Task: estimate the PET-MAD-S 1.6 (machine-learned potential) result for the (11-20) face of SrCaNF (space group R3m) (10.8 Å thick).
Answer: surface energy 1.12 J/m²

Q: What does BEEF-vdW give for a neutral Zn vacancy (site 1 of 3) in Mg2CdZn3S6 (space group Cm) (48-atom cell) (remark: doubtful: the moment doesn't fit the electron count, so bands are partly filled on this k-mesh)?
A: The net spin moment of the cell is 1.609 μB and the largest spin moment on one atom is 0.200 μB.

Q: What does PBEsol+SOC give for PrCo2Si2 (space group I4/mmm)?
A: The density of states within about 0.2 eV of the Fermi level is 1.811 states/eV per atom, the largest spin moment on one atom is 1.709 μB and the largest orbital moment on one atom, in size is 1.258 μB.

Q: What does hybrid DFT (HSE06) give for the (100) face of nickel bismuthide (space group Cmcm) (9.2 Å thick) (remark: doubtful: it includes the strain energy of another functional's geometry)?
A: The surface energy is 0.74 J/m².

Task: estimate the WC result for the (100) face of AuCu2Zn (space group I-4m2) (9.4 Å thick).
Answer: work function 4.64 eV

Q: What does mBEEF give for AgAl7 (space group R-3m)?
A: The density of states within about 0.4 eV of the Fermi level is 0.340 states/eV per atom.

Task: estimate the DFT (r2SCAN) result for Pt substituting for Ru in ScRuAl5 (space group P4/mmm) (1 of 4 replaced).
Answer: lattice constant a 4.210 Å, lattice constant c 6.717 Å, mean distance from the doped site to its 8 nearest neighbours 2.540 Å and change in volume per atom 0.399 %

Task: estimate the SCAN+rVV10 result for a neutral S vacancy (site 2 of 3) in InGa7Se5S3 (space group P3m1) (48-atom cell, chemical potentials of the pure elements) (remark: doubtful: it includes the strain energy of another functional's geometry).
Answer: formation energy 2.22 eV

Task: estimate the optB88-vdW result for the (010) face of Ca2PF (space group Pmmn) (10.6 Å thick).
Answer: electron affinity 1.69 eV

Task: estimate the hybrid DFT (HSE06) result for MgLaSc2Pd4 (space group R-3m).
Answer: density of states within about 0.2 eV of the Fermi level 0.574 states/eV per atom

Task: estimate the SevenNet-0 (machine-learned potential) result for N substituting for O in Sr3CaIrO6 (space group R-3c) (1 of 24 replaced).
Answer: substitution energy 3.87 eV

Q: What does hybrid DFT (HSE06) give for Y2AlN3 (space group C2/m)?
A: The density is 5.382 g/cm³, the mean distance to the nearest neighbour is 2.198 Å, the lattice constant a is 16.86 Å, the lattice constant b is 3.238 Å, the lattice constant c is 5.844 Å and the β of the conventional cell is 107.3 °.

Task: estimate the hybrid DFT (HSE06) result for Cd5PbS6 (space group C2/m).
Answer: density 6.258 g/cm³, mean distance to the nearest neighbour 2.684 Å, lattice constant a 6.778 Å, lattice constant b 11.77 Å, lattice constant c 6.775 Å and β of the conventional cell 109.2 °

Task: estimate the DFT (r2SCAN) result for the (100) face of NaSr3Sb2H (space group Immm) (11.8 Å thick).
Answer: work function 3.28 eV

Q: What does hybrid DFT (HSE06) give for the (100) face of RbGdTe4 (space group P4/nbm) (10.1 Å thick)?
A: The calculated band gap is 1.49 eV.

Task: estimate the DFT (PBEsol) result for a neutral Sc vacancy in BaSc2Pt2 (space group I4/mmm) (25-atom cell, chemical potentials of the pure elements).
Answer: formation energy 1.82 eV

Q: What does DFT (r2SCAN) give for Ir substituting for Co (14-fold site) in Hf2ZrCo3 (space group P4/mmm) (1 of 12 replaced)?
A: The density of states within about 0.4 eV of the Fermi level is 0.499 states/eV per atom, the spin polarisation near the Fermi level is 62.19 %, the net spin moment of the cell is 11.51 μB and the largest spin moment on one atom is 1.514 μB.

Task: estimate the hybrid DFT (HSE06) result for Ta substituting for W (next to 6 Ti and 8 W) in Ti2W5 (space group R-3m) (x_Ta = 2.86%).
Answer: density of states within about 0.4 eV of the Fermi level 0.689 states/eV per atom

Task: estimate the r²SCAN+D3(BJ) result for Sn substituting for Ta in 1T-tantalum disulfide (1 of 18 replaced).
Answer: lattice constant a 3.394 Å, lattice constant c 5.888 Å, mean distance from the doped site to its 6 nearest neighbours 2.525 Å and change in volume per atom 1.187 %

Q: What does DFT (PBEsol) give for Ir substituting for Co in C15 TiCo2 (space group Fd-3m) (1 in 16)?
A: The substitution energy is -0.34 eV.

Task: estimate the DFT (r2SCAN) result for La2In (space group Pnma).
Answer: formation energy -0.49 eV per atom

Q: What does DFT-LDA give for Cu4Si2Te3Se3 (space group P1) (remark: doubtful: it includes the strain energy of another functional's geometry)?
A: The formation energy is -0.02 eV per atom.

Task: estimate the DFT (r2SCAN) result for Ta3Cr2Mn (space group Cmmm).
Answer: volume 14.5 Å³ per atom

Q: What does DFT (r2SCAN) give for Ca2Zn2In (space group P4/mbm)?
A: The lattice constant a is 7.660 Å and the lattice constant c is 4.142 Å.

Q: What does optB88-vdW give for As substituting for N (site 4 of 4) in VW4CN4 (space group P3m1) (1 of 16 replaced)?
A: The density of states within about 0.4 eV of the Fermi level is 0.355 states/eV per atom.

Task: estimate the LAK result for the (100) surface of GaAlSb2 (space group Pmn21) (17.3 Å film).
Answer: electron affinity 3.72 eV

Q: What does BLYP give for Al26TeP27 (space group F-43m) (remark: doubtful)?
A: The largest spin moment on one atom is 0.032 μB.

Task: estimate the DFT (r2SCAN) result for the (110) face of MgAu2Sn (space group Fm-3m) (9.5 Å thick).
Answer: mean distance to the nearest neighbour 2.873 Å, distance between the film's outermost nuclei 7.261 Å and shortest distance between two atoms 2.837 Å

Q: What does hybrid DFT (HSE06) give for the (001) face of K2NiF4-type dicalcium silicate (space group I4/mmm) (5.8 Å thick)?
A: The ionization energy is 4.83 eV.

Task: estimate the DFT (PBEsol) result for Ba substituting for Sr (12-fold site) in Sr3Pt4Ge2 (space group C2/m) (1 in 9).
Answer: density of states within about 0.4 eV of the Fermi level 0.434 states/eV per atom

Task: estimate the PBEsol+DMFT result for a neutral F vacancy in LiSrCrF6 (space group P312) (27-atom cell).
Answer: largest lasting moment of a d shell in the paramagnet 3.903 μB and largest instantaneous moment of a d shell 3.938 μB

Q: What does DFT (r2SCAN) give for the (11-20) face of VGaO2 (space group R-3m) (8.3 Å thick)?
A: The work function is 3.92 eV.